Simulation summary

Task: estimate the WC result for As4Si3 (P-43m) (on the lattice of Ge3As4).
Answer: theoretical E_g 0.38 eV

Q: What does PBE give for O4TiV (Cm)?
A: The minimum distance from V to its nearest neighbors is 1.713 angstrom and the d_max from V to its first coordination shell is 2.122 angstrom.